compound  system  functional  internal Cl-Si bond length of the adsorbate [Å]  internal Si-H bond length of the adsorbate [Å]
SiHCl3/TaSi2(10-12) (Si-terminated, Si precoverage 7.9 nm⁻²)  1.53 nm² cell  rev-vdW-DF2  2.05  1.48